First-principles data

We ran r2SCAN+rVV10//rev-vdW-DF2 on the reaction HCOOH* → CHOH* + O* on Mo(110) precovered with 2.9 (CH3)3CN per nm² (1.75 nm² cell) (remark: the same calculation in rev-vdW-DF2 missed its lab check on clean surfaces' barriers; any barrier to entering the layer is left out) and found that its transition-state energy relative to the gas-phase reactant is -1.15 eV.
We ran rev-vdW-DF2 on HCOOH* → COOH* + H* on Ir(211) precovered with 12.8 F/nm² (A = 1.09 nm²) (remark: this method missed its lab check on clean surfaces' barriers; the layer rearranges into a higher form than its reference, and a lower one may exist; any barrier to entering the layer is left out) and found that its transition-state energy relative to the gas-phase reactant is 0.24 eV.
We ran RPBE//rev-vdW-DF2 on the reaction Ru(hfac)2(CO)2* → Ru(CF3C(O)CC(CF3)O)(hfac)(CO)2* + H* on Ru(0001) precovered with 5.0 O per nm² (1.59 nm² cell, hfac: hexafluoroacetylacetonate) (remark: the barrier may be too high, as the path starts above the reactants' lowest state; any barrier to entering the layer is left out) and found that its transition-state energy relative to the gas-phase reactant is 4.01 eV.